| compound | symmetry | system | method | result |
|---|---|---|---|---|
| MoP2 | Cmc21 | (010) surface, 11.1 Å film | DFT-PBEsol | average DOS within approximately ±0.2 eV of the Fermi level 0.261 states/eV per atom |
| NbB2 | - | (11-20)-oriented film, roughly 9 Å in thickness, outermost Nb sites occupied by Ta | DFT-PBE | average DOS within approximately ±0.2 eV of the Fermi level 0.283 states/eV per atom |
| β-Sn | I41/amd, tetragonal | (101) facet, 5.7 Å thick film | DFT-PBE | average DOS within approximately ±0.2 eV of the Fermi level 0.407 states/eV per atom |
| Fe2Si | P-3m1 | - | DFT (LDA) | average DOS within approximately ±0.2 eV of the Fermi level 0.697 states/eV per atom; near-EF spin polarization 28.58 %; highest spin moment of any atom 2.556 μ_B |